Crystal	Method	Remark	Common logarithm of the rate constant of the forward reaction in s⁻¹ per site, at 200 °C and unit coverages	Common logarithm of the rate constant of the forward reaction in s⁻¹ per site, at 300 °C and unit coverages	Common logarithm of the rate constant of the forward reaction in s⁻¹ per site, at 400 °C and unit coverages	300 °C reverse rate constant per site at unit coverages, log10(k/s⁻¹)
reaction CHCHCCH2O* + O* → CCHCCH2O* + OH* on the Ru(10-11) surface	harmonic transition-state theory on r²SCAN+rVV10//rev-vdW-DF2	the same calculation in rev-vdW-DF2 missed its lab check on barriers	-0.5	1.9	3.6	4.7